Calculated properties

orthorhombic Hf2Zr2CN3 (Pmmm)
functional: DFT-PBEsol
Debye characteristic temperature from elastic data: 594.3 K

trigonal ordered Mg0.375Cd0.125Zn0.5Se (P3m1)
functional: DFT-PBEsol
Debye characteristic temperature from elastic data: 239.7 K